A surface Al atom (bonded to 5 O; 2.5 Å below the adsorbate-free surface's top heavy atom) beside intact adsorbed RuCp2 on bare amorphous Al2O3 (coverage 0.90 per nm²) was studied in r2SCAN+rVV10 (remark: one small patch, and a learned potential made the glass; a bond of the surface opens), where its shortest bond length Al-O equals 1.77 Å and its longest bond length Al-O equals 2.11 Å.